| Crystal | Symmetry | Functional | Remark | Mixing enthalpy with respect to P21/c CdAs4 and P21/c ZnAs4 [meV/atom] |
|---|---|---|---|---|
| ordered Zn0.5Cd0.5As4 | #2 | HSE06 | doubtful: it includes the strain energy of another functional's geometry | 1.931 |